First-principles data

compound, system, functional, remark, result
tetragonal (P42/nmc) ZrO2 with Si on 12.5% of the cation sites, "stress-free, one quasi-random Zr28Si4O64 cell", r2SCAN+rVV10, "the tetragonal cell is distorted, and is tetragonal only on average", mean Born effective charge of Si 3.88 e; mean Born effective charge of Zr 5.34 e; mean Born effective charge of O -2.58 e
tetragonal (P42/nmc) HfO2 with Si on 3.12% of the cation sites, "stress-free, one quasi-random Hf31SiO64 cell", r2SCAN+rVV10, "the cell is held, and may deform if free", mean Born effective charge of Si 3.80 e; mean Born effective charge of Hf 5.26 e; mean Born effective charge of O -2.61 e
polar orthorhombic (Pca21) HfO₂ with Si on 6.25% of the cation sites, "(111) film, equibiaxial strain +2%, one SQS realization, cell contents Hf₃₀Si₂O₆₄", r2SCAN+rVV10, the polar phase is strongly distorted, mean Born effective charge of Si 4.33 e; mean Born effective charge of Hf 5.19 e; mean Born effective charge of O -2.57 e
"orthorhombic Pca2_1 Hf₀.₅Zr₀.₅O₂ doped with Si on 6.25% of the cation sites, with uncompensated vacancies on 3.12% of the O sites", "zero stress, one Hf₁₅Zr₁₅Si₂O₆₂ special quasirandom structure (SQS)", r2SCAN+rVV10, the polar phase is strongly distorted, mean Born effective charge of Si 3.16 e; mean Born effective charge of Hf 5.31 e; mean Born effective charge of Zr 5.21 e; mean Born effective charge of O -2.65 e
Hf₀.₅Zr₀.₅O₂:Si (6.25 cat%) in the monoclinic P21/c phase, "zero stress, one Hf₁₅Zr₁₅Si₂O₆₄ special quasirandom structure (SQS)", r2SCAN+rVV10, -, mean Born effective charge of Si 4.08 e; mean Born effective charge of Hf 5.14 e; mean Born effective charge of Zr 5.23 e; mean Born effective charge of O -2.56 e
polar orthorhombic (Pca21) Hf₀.₅Zr₀.₅O₂ with Si on 6.25% of the cation sites, "(001) film, equibiaxial strain -3%, one SQS realization, cell contents Hf₁₅Zr₁₅Si₂O₆₄", r2SCAN+rVV10, -, mean Born effective charge of Si 4.06 e; mean Born effective charge of Hf 5.22 e; mean Born effective charge of Zr 5.33 e; mean Born effective charge of O -2.60 e
ZrO₂:Si (6.25 cat%) in the monoclinic P21/c phase, "lattice-matched to the polar phase's (111) plane under -2% biaxial strain, own minimum-energy orientation, cation disorder from a single Zr₃₀Si₂O₆₄ SQS", r2SCAN+rVV10, the monoclinic phase is strongly distorted, mean Born effective charge of Si 3.92 e; mean Born effective charge of Zr 5.31 e; mean Born effective charge of O -2.61 e
Zn/Si co-substituted wurtzite Al₀.₆₇Sc₀.₃₃N with cation-site fractions of 2.08% Zn and 2.08% Si, "zero stress, one Al₃₀Sc₁₆SiZnN₄₈ special quasirandom structure (SQS)", r2SCAN+rVV10, -, mean Born effective charge of Si (perpendicular to c) 3.19 e; mean Born effective charge of Si (along c) 3.46 e; mean Born effective charge of N (perpendicular to c) -2.75 e; mean Born effective charge of N (along c) -2.93 e
polar orthorhombic (Pca21) ZrO2 with Si on 3.12% of the cation sites, "stress-free, one quasi-random Zr31SiO64 cell", r2SCAN+rVV10, -, mean Born effective charge of Si 4.39 e; mean Born effective charge of Zr 5.37 e; mean Born effective charge of O -2.67 e
Zn/Si co-substituted wurtzite Al₀.₇₅Sc₀.₂₅N with cation-site fractions of 2.08% Zn and 2.08% Si, "zero stress, one Al₃₄Sc₁₂SiZnN₄₈ special quasirandom structure (SQS)", r2SCAN+rVV10, -, mean Born effective charge of Si (perpendicular to c) 3.21 e; mean Born effective charge of Si (along c) 3.41 e; mean Born effective charge of N (perpendicular to c) -2.70 e; mean Born effective charge of N (along c) -2.86 e
tetragonal (P42/nmc) Hf0.5Zr0.5O2 with Si on 3.12% of the cation sites and uncompensated vacancies on 3.12% of the O sites, "stress-free, one quasi-random Zr16Hf15SiO62 cell", r2SCAN+rVV10, -, mean Born effective charge of Si 3.73 e; mean Born effective charge of Hf 5.39 e; mean Born effective charge of Zr 5.14 e; mean Born effective charge of O -2.69 e
Si-doped tetragonal ZrO₂ (P42/nmc) with 6.25% of the cation sites substituted, "zero stress, one Zr₃₀Si₂O₆₄ special quasirandom structure (SQS)", r2SCAN+rVV10, -, mean Born effective charge of Si 3.87 e; mean Born effective charge of Zr 5.40 e; mean Born effective charge of O -2.65 e
tetragonal (P42/nmc) ZrO2 with Si on 3.12% of the cation sites and uncompensated vacancies on 1.56% of the O sites, "stress-free, one quasi-random Zr31SiO63 cell", r2SCAN+rVV10, -, mean Born effective charge of Si 3.74 e; mean Born effective charge of Zr 5.39 e; mean Born effective charge of O -2.71 e